r2SCAN+rVV10 gives PdHf2Te2 [I4/mmm] (remark: the magnetic order is undecided) a largest atomic moment of 0.24 μB, a magnetisation of 0.00 T, a size of the spin polarisation at Fermi level of 0.00 % and a lead of parallel spins over the best other order of -3 meV per magnetic atom.